Compound  Space group  Method  Remark  Result  experiment
ZnO(10-10)/CaSO₄(001) interface  -  r²SCAN+rVV10  -  interface separation energy 0.605 J/m2; shortest interatomic distance across the interface 2.05 Å; interface dipole potential 0.324 eV  -
Fm-3m TaC(100) on Fm-3m LaS(100)  -  r²SCAN+rVV10  -  interface separation energy 1.27 J/m2; shortest interatomic distance across the interface 2.68 Å; Φ(TaC) − Φ(LaS) 1.67 eV  -
TaBO₄(110)/CaGe₂O₅(010) stack  -  r²SCAN+rVV10 with HSE06 band edges  -  VBM of TaBO₄ relative to CaGe₂O₅ 0.0202 eV; CBM of TaBO₄ relative to CaGe₂O₅ 0.643 eV  -
single-layer arsenene contacted by Re(0001)  -  r²SCAN+rVV10  -  unrelaxed work of adhesion 1.77 J/m2; vertical separation dz at the interface 2.41 Å; contact work function 5.12 eV; change in vacuum level upon adsorption of the 2D material -0.723 eV  -
P-4m2 HgCdTe2(001) [zincblende (100)] on R-3m AgInO2(01-12)  -  r²SCAN+rVV10  -  interface separation energy 0.561 J/m2; shortest interatomic distance across the interface 2.41 Å; interface dipole potential -0.172 eV  -
NiGe(001)/CuInTe₂(110) interface  -  r²SCAN+rVV10  -  shortest interatomic distance across the interface 2.43 Å; interface dipole potential 0.0272 eV  -
CuInO₂(01-12)/NbO₂(100) interface  -  r²SCAN+rVV10  -  interface separation energy 0.965 J/m2; shortest interatomic distance across the interface 1.95 Å; interface dipole potential 0.327 eV  -
Zr(0001)/zinc-blende BN(111)B interface, coincidence cell 2  -  r²SCAN+rVV10  this method failed a lab check: work of separation  interface separation energy 5.12 J/m2  -
amorphous Al₀.₇Mg₀.₃O₀.₉₈N₀.₂₅ on top of GaN  -  r²SCAN with hybrid band edges  a learned potential made the glass; this method failed a lab check: barrier for electrons  CBM of Al₀.₇Mg₀.₃O₀.₉₈N₀.₂₅ relative to GaN 1.61 eV  -
TiN(100) on a TiPtGe(100) substrate  -  r²SCAN+rVV10 with HSE06 band edges  this method failed a lab check: a barrier's change between two metals on one substrate  Ec − EF at the interface 1.06 eV; EF − Ev at the interface 0.443 eV  -
hexagonal NbN(10-10)/LaRh(111) interface, coincidence cell 3  -  r²SCAN+rVV10  -  interface separation energy 2.38 J/m2; shortest interatomic distance across the interface 2.00 Å; Φ(NbN) − Φ(LaRh) 2.35 eV  -
monoclinic Ni₃Fe₂  C2/m, monoclinic  DFT (r2SCAN)  -  net magnetic moment μ 1.59 μ_B/atom  Fe0.4Ni0.6 (alloy, Fm-3m): saturation moment per atom = 1.45 μB
I41/amd Sn(101) on I41md NbP(101)  -  r²SCAN+rVV10  -  interface separation energy 1.95 J/m2; shortest interatomic distance across the interface 2.64 Å; Φ(Sn) − Φ(NbP) -0.439 eV  -
HfSi₂ on top of Si(100), with interfacial Ga  -  r²SCAN with HSE06 band edges  this method failed a lab check: a barrier's change on adding atoms  Ec − EF at the interface 0.457 eV; EF − Ev at the interface 0.662 eV  -
FeGe on top of CdTe(001)  -  r²SCAN with HSE06 band edges  this method failed a lab check: a barrier's change between two contacts on one III–V crystal; this method failed a lab check: a barrier's change between two nitrides or other such compounds on Si or Ge  Ec − EF at the interface 0.285 eV; EF − Ev at the interface 0.958 eV  -
Au(111)/BiTaO₄(100) interface, coincidence cell 2  -  r²SCAN+rVV10  -  shortest interatomic distance across the interface 2.27 Å; interface dipole potential 0.512 eV  -